First-principles data

Calculations on an In atom (with a share of the trapped electrons; neighbours O at 2.20 and 2.35 Å; nearest metal Zn at 3.32 Å; 3.19 Å from the defect) at interstitial H (charge -1; as a hydroxyl; nearest metals Ga at 2.5 Å, Zn at 2.5 Å, Ga at 2.9 Å, Zn at 2.9 Å and Zn at 3.2 Å) in amorphous InGaZnO4 of low density (4.75 g/cm³) with r²SCAN (remark: not checked against measurements; a learned potential made the glass; metals trap two of the electrons, and in HSE06 such forms are almost never as stable as charge +1; includes a lasting rearrangement of the glass; without the cell's charged background, about 0.2 eV higher per unit of positive charge; with the core hole its sign may differ) yield an In 1s binding energy shift in the initial-state approximation, relative to the In mean in the pristine film of 0.02 eV and a ΔEB(In 1s, initial state) with respect to the same site in the defect-free cell of -0.18 eV.